Calculated properties

Hf<sub>2</sub>ZrSSe<sub>5</sub> (#8) was studied in PBE+D3(BJ), where its K<sub>0</sub> equals 36 GPa.

Au (Fm-3m) was studied in PET-OMAD-S (machine-learned potential), where its K<sub>0</sub> equals 161 GPa. Experiment gives Au (Fm-3m) a bulk modulus of 167 GPa.